First-principles data

We ran DFT (r2SCAN) on D019 Ni3Zr and found that its u_rms of Zr along c at 298 K is 0.067 Å, its u_rms of Zr perpendicular to c at 298 K is 0.062 Å, its u_rms of Ni along c at 298 K is 0.068 Å and its u_rms of Ni perpendicular to c at 298 K is 0.071 Å.
We ran r2SCAN + spin-orbit coupling on hole carriers in CdGaSSb (R3m, No. 160) (remark: The undoped crystal's own electrons and holes change the coefficient by 10 μV/K or more up to 10¹⁸ per cm³ at 600 K and up to 10¹⁹ at 900 K, and the second set's often at heavier doping and lower temperature too. Those values hang on the gap, and on giving electrons and holes the same relaxation time. r2SCAN usually makes a gap too narrow. HSE06 gives these bands a gap of 0.68 eV) and found that its max. power factor/τ (T = 300 K) is 3.2 ×10¹⁰ W/(m K² s), its max. power factor/τ (T = 600 K) is 10 ×10¹⁰ W/(m K² s) and its max. power factor/τ (T = 900 K) is 21 ×10¹⁰ W/(m K² s).
We ran DFT (r2SCAN) on BFeW (Pnma, No. 62) and found that its rms vibrational amplitude of B in the a direction at 298 K is 0.067 Å, its √⟨u_b²⟩ of B at 298 K is 0.062 Å and its u_rms of B along c at 298 K is 0.069 Å.
We ran r2SCAN + spin-orbit coupling on electron transport in B2BeCaO5 (P21/c, No. 14) and found that its S (600 K, doping 1e+18 cm⁻³) is -585 μV K⁻¹, its S (600 K, doping 1e+19 cm⁻³) is -388 μV K⁻¹, its S (600 K, doping 1e+20 cm⁻³) is -205 μV K⁻¹ and its S (600 K, doping 1e+21 cm⁻³) is -87 μV K⁻¹.
We ran r2SCAN + spin-orbit coupling on hole carriers in BaHf2O7Sr2 (I4/mmm, No. 139) and found that its S (300 K, doping 1e+18 cm⁻³) is 631 μV K⁻¹, its S (300 K, doping 1e+19 cm⁻³) is 433 μV K⁻¹, its S (300 K, doping 1e+20 cm⁻³) is 242 μV K⁻¹ and its S (300 K, doping 1e+21 cm⁻³) is 111 μV K⁻¹.
When NaLaCoWO6 (P21) (at 600 K) is calculated with r2SCAN+U, the median mean free path of heat carriers is 14 nm, the median phonon group velocity (heat-carrying modes) is 2.7 km s⁻¹ and the median relaxation time of heat-carrying phonons is 4.4 ps.
We ran DFT (r2SCAN) on Mg3O8Ta2 (Cmce, No. 64) and found that its square root of the per-axis mean-square displacement (MSD) of Mg at 0 K is 0.050 Å, its square root of the per-axis mean-square displacement (MSD) of Ta at 0 K is 0.029 Å and its square root of the per-axis mean-square displacement (MSD) of O at 0 K is 0.055 Å.
When S7Sb2Ta2 (Imm2, No. 44) is calculated with r2SCAN+rVV10, the maximum phonon frequency is 404 cm^-1, the mean phonon frequency is 218 cm^-1, the Debye characteristic temperature from the first moment of the phonon spectrum is 419 K, the largest phonon band gap is 35 cm^-1, the zero-point energy is 40.6 meV atom⁻¹ and the mass-specific isochoric heat capacity at 298 K is 0.296 J/(g K).
When La3InCrS7 (P1) is calculated with DFT (r2SCAN), the square root of the per-axis mean-square displacement (MSD) of La at 298 K is 0.101 Å, the square root of the per-axis mean-square displacement (MSD) of In at 298 K is 0.106 Å, the square root of the per-axis mean-square displacement (MSD) of Cr at 298 K is 0.105 Å and the square root of the per-axis mean-square displacement (MSD) of S at 298 K is 0.104 Å.
When MgPd2Sn (Fm-3m, No. 225) is calculated with DFT (r2SCAN), the F_vib(50 K) is 24 meV atom⁻¹, the F_vib(100 K) is 18 meV atom⁻¹, the F_vib(200 K) is -6 meV atom⁻¹, the F_vib(298 K) is -42 meV atom⁻¹, the F_vib(600 K) is -196 meV atom⁻¹ and the F_vib(1000 K) is -459 meV atom⁻¹.
We ran r2SCAN+rVV10 on La4N2Te3 (Pnma) and found that its rms vibrational amplitude of Te in the a direction at 298 K is 0.100 Å, its √⟨u_b²⟩ of Te at 298 K is 0.110 Å and its u_rms of Te along c at 298 K is 0.098 Å.
We ran DFT (r2SCAN) on ordered In0.25Ga0.75N (P3m1, No. 156) (at 300 K) and found that its median mean free path of heat carriers is 170 nm, its median phonon group velocity (heat-carrying modes) is 3.4 km s⁻¹ and its median relaxation time of heat-carrying phonons is 51 ps.